Compound  Case  Method  Remark  Result
amorphous In<sub>2</sub>O<sub>3</sub> capped with amorphous HfO<sub>2</sub>  In atom (bonded to 7 O at 2.20 to 2.40 Å; 4.6 Å into the amorphous In2O3 from the interface) in a stack  HSE06 ΔSCF  atoms' shifts narrowly missed their lab check; one small model of the interface  core-level In 3d binding-energy shift (relative to the mean line inside the amorphous In2O3) -0.01 eV
a-InGaO (In:Ga = 2:1)  In atom (with a share of the trapped electrons; neighbours O at 2.16, 2.16, 2.22 and 2.24 Å; nearest metal Ga at 2.92 Å; 2.13 Å from the defect) at an O vacancy (charge 0; the missing O was bonded to 1 In and 2 Ga; nearest metals Ga at 2.0 Å, In at 2.1 Å, Ga at 2.3 Å, In at 2.4 Å and In at 3.2 Å)  r2SCAN ΔSCF  not checked against measurements; a learned potential made the glass  core-level In 3d binding-energy shift (relative to its element's mean in the defect-free film) -0.24 eV
amorphous In-Ga-Zn-O (In:Ga:Zn = 2:1:1)  In atom (with a share of the trapped electrons; neighbours O at 2.08, 2.19, 2.29, 2.49 and 2.51 Å; nearest metal Ga at 2.62 Å; 2.97 Å from the defect) at interstitial H (charge -1; as a hydroxyl; nearest metals In at 2.8 Å, In at 2.8 Å, In at 2.9 Å, In at 3.0 Å and In at 3.1 Å)  HSE06 ΔSCF on r2SCAN geometries  not checked against measurements; a learned potential made the glass; it may ionize in a larger cell; metals trap two of the electrons, and in HSE06 such forms are almost never as stable as charge +1; includes a lasting rearrangement of the glass; without the cell's charged background, about 0.2 eV higher per unit of positive charge  core-level In 3d binding-energy shift (relative to its element's mean in the defect-free film) -0.55 eV
a-InGaZnO<sub>4</sub> at a low density of 5.24 g/cm³  In atom (with a share of the trapped electrons; neighbours O at 2.05, 2.10, 2.15 and 2.22 Å; nearest metal In at 2.81 Å; 5.82 Å from the defect) at an O vacancy holding one H (charge -1; as H on metal; the missing O was bonded to 2 Ga and 1 Zn; nearest metals Ga at 1.8 Å, Zn at 2.0 Å, Ga at 2.8 Å, Zn at 3.1 Å and Zn at 3.6 Å)  r2SCAN ΔSCF  not checked against measurements; a learned potential made the glass; it may ionize in a larger cell; metals trap two of the electrons, and in HSE06 such forms are almost never as stable as charge +1; without the cell's charged background, about 0.2 eV higher per unit of positive charge  core-level In 3d binding-energy shift (relative to its element's mean in the defect-free film) -0.74 eV
In<sub>0.5</sub>Al<sub>0.5</sub>As/In<sub>0.5</sub>Ga<sub>0.5</sub>As(001) with the In<sub>0.5</sub>Al<sub>0.5</sub>As coherently strained to the substrate  In atom (bonded to 4 As at 2.62 Å; 0.7 Å into the In0.5Al0.5As from the interface) in a stack  HSE06 ΔSCF  atoms' shifts narrowly missed their lab check; one small model of the interface; the alloy is an ordered stand-in; includes this model's interface dipole  core-level In 3d binding-energy shift (relative to the mean line inside the In0.5Ga0.5As) 0.05 eV
amorphous In-Ga-Zn-O (In:Ga:Zn = 1:3:6)  In atom (neighbours O at 2.02, 2.11, 2.11, 2.25, 2.27 and 2.37 Å; nearest metal Ga at 2.93 Å), undefected host, quenched structure no. 3  r2SCAN ΔSCF  not checked against measurements; a learned potential made the glass  core-level In 3d binding-energy shift (relative to its element's mean in the defect-free film) 0.01 eV
amorphous In-Ga-Zn-O (In:Ga:Zn = 2:1:3)  In atom (with a share of the trapped electrons; neighbours O at 2.08, 2.21, 2.26, 2.28 and 2.37 Å; nearest metal Ga at 2.80 Å; 1.86 Å from the defect) at an O vacancy (charge 0; the missing O was bonded to 1 In, 1 Ga and 2 Zn; nearest metals Ga at 1.7 Å, In at 1.9 Å, Zn at 2.0 Å, Zn at 2.6 Å and Ga at 2.8 Å)  r2SCAN ΔSCF  not checked against measurements; a learned potential made the glass; it may ionize in a larger cell  core-level In 3d binding-energy shift (relative to its element's mean in the defect-free film) -0.64 eV
amorphous In-Ga oxide (In:Ga = 1:2)  In atom (with a share of the trapped electrons; neighbours O at 2.13, 2.15 and 2.36 Å; nearest metal Ga at 2.79 Å; 1.96 Å from the defect) at an O vacancy holding one H (charge -1; as H on metal; the missing O was bonded to 2 In and 1 Ga; nearest metals Ga at 1.5 Å, In at 2.0 Å, In at 2.4 Å, Ga at 3.0 Å and Ga at 3.4 Å)  HSE06 ΔSCF on r2SCAN geometries  not checked against measurements; a learned potential made the glass; metals trap two of the electrons, and in HSE06 such forms are almost never as stable as charge +1; without the cell's charged background, about 0.2 eV higher per unit of positive charge  core-level In 3d binding-energy shift (relative to its element's mean in the defect-free film) -0.77 eV